At the rVV10 level, rutile RuO2 shows a lattice constant a of 4.544 Å and a lattice constant c of 3.157 Å. In the lab, it shows a = 4.51, c = 3.11 Å (tetragonal).